HISS run on Ba2Zn (Amm2), on the lattice of Ba2Au finished: computed band gap E_g = 0.00 eV
GAM run on Si2GeS6 (#43) finished: mean atomic volume = 26.5 Å³/atom
r²SCAN run on Ba2ScZrO6 (#225) finished: density of states within about 0.2 eV of the Fermi energy = 0.696 states/eV per atom, G_H = 80.06 GPa, Young's modulus (Voigt–Reuss–Hill average) = 202.2 GPa, Poisson's ratio (Voigt–Reuss–Hill average) = 0.263, speed of sound (longitudinal, polycrystalline) = 6.608 km/s, aggregate shear-wave velocity V_S = 3.748 km/s
HSE run on BeAg2GeTe3Se (#1), +1.5% (001) biaxial strain finished: computed band gap E_g = 1.25 eV
r²SCAN run on CaGe2Zn2 (#139) finished: density of states within about 0.2 eV of the Fermi energy = 0.235 states/eV per atom, Drude plasma energy ħω_p averaged over directions = 4.049 eV, free-carrier plasma energy in the ab plane = 4.282 eV, free-carrier plasma energy in the c direction = 3.539 eV, (ρλ)_avg over directions = 23.76 10⁻¹⁶ Ω m², (ρλ)_ab = 22.24 10⁻¹⁶ Ω m²
DFT-LDA run on NiAlSb (#216) finished: c44 = 46.32 GPa, Poisson's ratio (Voigt–Reuss–Hill average) = 0.333, speed of sound (longitudinal, polycrystalline) = 5.139 km/s, aggregate shear-wave velocity V_S = 2.574 km/s, Debye temperature (elastic) = 336.4 K
DFT-LDA run on Al5N4P (#119) finished: E_f = -1.37 eV per atom
HSE run on BaMgAg2V2O8 (#147), +2.25% strain along [1-100], no Poisson relaxation (remark: without LO-TO splitting) finished: highest optical phonon frequency at Γ = 907 cm-1
rev-vdW-DF2 run on Na2H2ClF3 (#6), +4.5% (001) biaxial strain finished: computed band gap E_g = 4.64 eV
r²SCAN-L run on Lu2RhNi3 (R-3m) (remark: doubtful: it includes the strain energy of another functional's geometry) finished: E_f = -0.55 eV per atom
r²SCAN+D3(BJ) run on Sr2GaAl (#160) finished: computed band gap E_g = 0.00 eV
HSE run on TaPd (#129), (001)-plane biaxial strain: +3%, cell clamped out of plane finished: lowest zone-center optical phonon frequency (negative if imaginary) = 124.3 cm-1
rVV10 run on BaBi2O4 (#12), +2.4% (100) biaxial strain finished: mean atomic volume = 20.3 Å³/atom
rev-vdW-DF2 run on AlGeTe3 (#162) finished: E_f = -0.26 eV per atom
PBEsol+D3 run on Mg2Cd3Se5 (#119), (001)-plane biaxial strain: +1%, cell clamped out of plane finished: computed band gap E_g = 1.35 eV
GGA-PBEsol run on LiCaBN2 (#119) (remark: doubtful) finished: direction-averaged hole mass m_h (harmonic mean) = 3.185 m0
r²SCAN+D3(BJ)+SOC run on Ca2Al3 (#43) finished: density of states within about 0.2 eV of the Fermi energy = 0.465 states/eV per atom
r²SCAN run on BeHg3S4 (#121), -1% (001) biaxial strain finished: computed E_g^dir = 0.793 eV
r²SCAN+D4 run on In2Ga2AlP5 (#44) finished: average high-frequency dielectric constant = 9.059, directionally averaged long-wavelength refractive index = 3.010
HSE run on TiAl3 (P63/mmc) finished: E_f = -0.35 eV per atom [observed: TiAl3 (I4/mmm): formation enthalpy = -34 kcal/mol, or -0.369 eV/atom]
r²SCAN-L run on Sc4PAs3 (Cmmm), +3% uniaxial strain along [010] finished: density of states within about 0.2 eV of the Fermi energy = 0.109 states/eV per atom
r²SCAN run on PbGe8Si3 (#156), [1-100]–[11-20] shear strain: +1.5% finished: lowest zone-center optical phonon frequency (negative if imaginary) = 33.57 cm-1
GGA-PBEsol run on Y2SiAlC (#123) finished: lowest zone-center optical phonon frequency (negative if imaginary) = 92.69 cm-1
GGA-PBEsol run on K2TeSe3 (#9) finished: E_f = -0.67 eV per atom